When NbIrCo (P63/mmc) (+1.2% uniaxial strain along [11-20]) is calculated with LDA (VWN), the density of states within about 0.2 eV of the Fermi energy is 0.798 states/eV per atom.
When 1T-TaTe2 (P-3m1) is calculated with r2SCAN+D3(BJ), the density of states within about 0.2 eV of the Fermi energy is 0.580 states/eV per atom and the average Fermi velocity is 5.149 10⁵ m/s.
We ran HSEsol on CaZnGe (P4/nmm) and found that its density of states within about 0.2 eV of the Fermi energy is 0.179 states/eV per atom.
We ran DFT-r2SCAN on rhombohedral NaK4NBr2 (R-3m, #166) and found that its density of states within about 0.2 eV of the Fermi energy is 0.480 states/eV per atom.
When VMnFeSn (F-43m) is calculated with DFT-PBEsol, the density of states within about 0.2 eV of the Fermi energy is 0.261 states/eV per atom and the average Fermi velocity is 2.227 10⁵ m/s.
We ran rev-vdW-DF2 on B2 ruthenium aluminide (Pm-3m, #221) and found that its density of states within about 0.2 eV of the Fermi energy is 0.800 states/eV per atom, its average Fermi velocity is 5.540 10⁵ m/s, its direction-averaged Drude plasma frequency is 7.781 eV and its direction-averaged ρλ is 5.595 10⁻¹⁶ Ω m².
When trigonal HfZrTiTe6 (P3m1, #156) is calculated with DFT-r2SCAN, the density of states within about 0.2 eV of the Fermi energy is 0.312 states/eV per atom.
We ran DFT-HSE06 on orthorhombic MoRh2 (Immm, #71) and found that its density of states within about 0.2 eV of the Fermi energy is 0.688 states/eV per atom, its average Fermi velocity is 5.581 10⁵ m/s, its G_VRH is 140.2 GPa, its Hill-averaged Young's modulus is 364.2 GPa, its polycrystalline Poisson's ratio ν (Hill average) is 0.299 and its polycrystalline longitudinal sound velocity is 6.402 km/s.
When rock-salt zirconium monosulfide is calculated with rev-vdW-DF2, the density of states within about 0.2 eV of the Fermi energy is 0.686 states/eV per atom and the average Fermi velocity is 8.001 10⁵ m/s.
We ran DFT-HSE06 on ThSi2-type yttrium disilicide (+3% strain along [100], no Poisson relaxation) and found that its density of states within about 0.2 eV of the Fermi energy is 0.298 states/eV per atom, its ΔE vs. the undeformed cell is 5.889 meV per atom and its axial stress under uniaxial loading (tensile positive) is 3.349 GPa.
When NbRhCu4 (F-43m) is calculated with M06-SX (remark: doubtful: the average over energy may be far from the value at the Fermi level itself, and can even change the other way), the density of states within about 0.2 eV of the Fermi energy is 0.065 states/eV per atom.
When tetragonal Pd2AgZn (P4/mmm, #123) (in the unit cell of Au2AgZn) is calculated with AM05, the density of states within about 0.2 eV of the Fermi energy is 0.263 states/eV per atom.
We ran MS-B86bl on orthorhombic Nb3In (Cmmm, #65) and found that its density of states within about 0.2 eV of the Fermi energy is 0.951 states/eV per atom and its structural energy difference relative to the P4/mmm form is 71.62 meV per atom.
We ran TPSS on half-Heusler MnCoTe (+1.5% [111] uniaxial strain) and found that its density of states within about 0.2 eV of the Fermi energy is 0.442 states/eV per atom, its average Fermi velocity is 4.418 10⁵ m/s, its near-EF spin polarization is 99.78 % and its largest single-site spin moment (m_max) is 3.598 μ_B.
We ran DFT (LDA) on monoclinic AuGeTe4 (C2/m, #12) (under biaxial strain of +2.4% in the (010) plane) and found that its density of states within about 0.2 eV of the Fermi energy is 0.539 states/eV per atom.
When PdAgN2 (R-3m) is calculated with DFT (LDA), the density of states within about 0.2 eV of the Fermi energy is 0.890 states/eV per atom and the average Fermi velocity is 2.480 10⁵ m/s.